1. Sn2O3 in R-3, -1.2% biaxial strain in the (0001) plane: rVV10 volume 17.2 Å³ per atom
2. MgCu2GeTe2Se2 in Fmm2: PET-OMAD-S (machine-learned potential) volume 24.9 Å³ per atom
3. TiPd2Zn in I4/mmm: PET-OMat-S (machine-learned potential) volume 14.9 Å³ per atom
4. CdPbGeO4 in Pmc21, No. 26: SCAN+rVV10 volume 13.8 Å³ per atom
5. Sc2ZnAl3 in R-3m: PBEsol volume 17.3 Å³ per atom
6. Ba4O3 in P-43m: vdW-DF-C09 volume 30.1 Å³ per atom
7. Fe2CrCSn in P4/mmm: r²SCAN volume 12.4 Å³ per atom
8. Y2H2O2SeS in Pm, No. 6: SevenNet-0 (machine-learned potential) volume 18.6 Å³ per atom